The (010) surface of monoclinic Sc4N2Se3 (C2/m) (3.7 Å thick layer) was studied in HSE, where its electron affinity equals 3.14 eV.

Within r²SCAN, the (010) surface of orthorhombic InCuS2 (Pna21) (3.9 Å thick layer) is found to have an electron affinity of 3.89 eV. Experiment gives InCuS2 (chalcopyrite, I-42d) an electron affinity of 4.04 eV.

Within HSE, the (11-20) surface of trigonal NiPt2Ti3Si3 (P3m1) (8.1 Å thick layer) is found to have an electron affinity of 3.82 eV.

The (001) surface of monoclinic TiBaS4 (C2/c) (8.3 Å thick layer) was studied in HISS, where its electron affinity equals 3.33 eV.

Within HISS, a film, in (010) orientation, of ordered Mg0.2Cd0.2Zn0.6Te (thickness ≈ 9 Å, indices referred to the ordered cell, S substituted for the outermost Te) is found to have an electron affinity of 3.48 eV.

Within HSE, the (010) surface of monoclinic Sc2Te3 (C2/c) (12.2 Å thick layer) is found to have an electron affinity of 4.07 eV.

Within r2SCAN+D3(BJ), the (110) surface of orthorhombic NaCNS (Pnma) (9.6 Å thick layer) is found to have an electron affinity of 1.58 eV.

Within r²SCAN, the (100) surface of orthorhombic Cd4PbTe5 (Imm2) (9.2 Å thick layer) is found to have an electron affinity of 3.55 eV.

The (10-10) surface of CsIBr2 (R-3m) (7.4 Å film) was studied in HSE12, where its electron affinity equals 3.60 eV.

The (100) surface of Rb2KTcO4 (I-4) (9.5 Å film) was studied in GGA-PBEsol, where its electron affinity equals 2.74 eV.

The (100) surface of tetragonal MgRb2Cl2I2 (I4/mmm) (5.1 Å thick layer) was studied in r2SCAN+rVV10, where its electron affinity equals 1.65 eV.

The (010) surface of monoclinic FeAsTe (P21/c) (12.1 Å thick layer) was studied in r²SCAN, where its electron affinity equals 4.91 eV.